GGA-PBEsol gives hexagonal rubidium cadmium chloride (RbCdCl3) (#186) (keeping the RbCdBr3 lattice) (remark: doubtful: the cells may differ in a second way, such as a distortion that only some of them made, so their differences needn't come from the stated change) a hole mass (harmonic mean over directions) of 1.628 m_e.